First-principles data

reaction Ir(cod)* → Ir* + cod* on Ir(211), cod: 1,5-cyclooctadiene by r2SCAN+rVV10//rev-vdW-DF2 (remark: the same calculation in rev-vdW-DF2 missed its lab check; only an estimate, as no saddle converged) -> activation barrier relative to the adsorbed reactant 1.35 eV
*CHNH2 → *NH2 + *CH on the Si-terminated (112) facet of tetragonal-phase WSi2 by optB88-vdW//rev-vdW-DF2 (remark: the same calculation in rev-vdW-DF2 missed its lab check; the surface itself rearranges) -> activation barrier relative to the adsorbed reactant 0.58 eV
Ti(HBr)NBr3* fragmentation step giving TiNBr3* + HBr* on a TiN(100) slab with an N/Ti mixed termination by rev-vdW-DF2 (remark: this method missed its lab check; freeing the products takes more than this barrier; only an estimate, as no saddle converged; a reactant or product has no intact minimum) -> activation barrier relative to the adsorbed reactant 0.14 eV
SiC* → C* + Si* on Ru(0001) by optB88-vdW//rev-vdW-DF2 (remark: the same calculation in rev-vdW-DF2 missed its lab check) -> activation barrier relative to the adsorbed reactant 0.35 eV
the reaction MoOBr3* → MoOBr2* + Br* on Mo(110) precovered with 8.9 C per nm², 1.12 nm² cell by r2SCAN+rVV10//rev-vdW-DF2 (remark: the same calculation in rev-vdW-DF2 missed its lab check on clean surfaces' barriers; the surface itself rearranges; an adsorbed state may be short-lived; the layer has a lower arrangement that the search missed; may include a further rebuilding of the surface) -> activation barrier relative to the adsorbed reactant 0.01 eV
the reaction cyclo[C(CH2CH3)(O)CHCHCHCH]* → (EtCp)* + O* on Rh(111) by r2SCAN+rVV10//rev-vdW-DF2 (remark: the same calculation in rev-vdW-DF2 missed its lab check; the slab's lower magnetic state isn't used) -> activation barrier relative to the adsorbed reactant 0.38 eV
dissociation of adsorbed COH to adsorbed OH and C on the Si termination of PtSi(011) (cell with b < a < c) by rev-vdW-DF2 (remark: this method missed its lab check; the surface itself rearranges) -> activation barrier relative to the adsorbed reactant 1.45 eV
bond-breaking step that turns adsorbed CH3CH(CH3)NCHCHNC(CH3)CH3 into adsorbed CH3CH(CH3)NCHCHNC(CH2)CH3 plus hydrogen adatom on Al/Co-terminated CoAl(110) by r2SCAN+rVV10//rev-vdW-DF2 (remark: the same calculation in rev-vdW-DF2 missed its lab check; the program warned about an electronic state; the slab's lower magnetic state isn't used) -> activation barrier relative to the adsorbed reactant 0.71 eV
*SiClN(CH3)2 → *N(CH3)2 + *SiCl on the Si-terminated (112) facet of tetragonal-phase MoSi2 by optB88-vdW//rev-vdW-DF2 (remark: the same calculation in rev-vdW-DF2 missed its lab check) -> activation barrier relative to the adsorbed reactant 0.22 eV
dissociation of adsorbed CCCHCCHO into adsorbed CCCHCCO and H on Cu(111) by rev-vdW-DF2 (remark: this method missed its lab check) -> activation barrier relative to the adsorbed reactant 1.01 eV
cyclo[CH2CH2CH2CH2CH2CH]* → cyclo[CH2CH2CH2CH2CHCH]* + H* on C54-type TiSi2(111) with Si termination by rev-vdW-DF2 (remark: this method missed its lab check) -> activation barrier relative to the adsorbed reactant 1.37 eV
bond-breaking step that turns adsorbed Si2Cl6 into adsorbed SiCl2SiCl3 plus chlorine adatom on Co/Si-terminated CoSi(100) by RPBE//rev-vdW-DF2 (remark: the reactant is unbound in this method, so this means little) -> activation barrier relative to the adsorbed reactant 0.09 eV